DFT results

tetragonal GeSn3O8 (P-4m2, #115) by GGA-PBE => calculated energy gap 0.8 eV
ferroelectric lithium tantalate (R3c, #161) by SCAN => calculated energy gap 4.2 eV [experiment: band gap = 4.7 eV]
trigonal GeBiSb3Te7 (P3m1, #156) by LDA (VWN) => calculated energy gap 0.1 eV
rhombohedral GeSi4C4Sn (R3m, #160), -0.8% biaxial strain in the (0001) plane by GGA-PBE => calculated energy gap 0.0 eV
monoclinic FeNiB2 (P2/c, #13) by MS2 => calculated energy gap 0.0 eV
orthorhombic Fe2PtNi5 (Pmmm, #47), on the lattice of Fe2CoNi5 by GGA-PBE => calculated energy gap 0.0 eV
trigonal TiZrS4 (P3m1, #156), -0.75% uniaxial strain along [11-20] by HSE06 => calculated energy gap 1.0 eV
tetragonal Si2GeSn (P-4m2, #115), +1.2% biaxial strain in the (001) plane by HSE06 => calculated energy gap 0.7 eV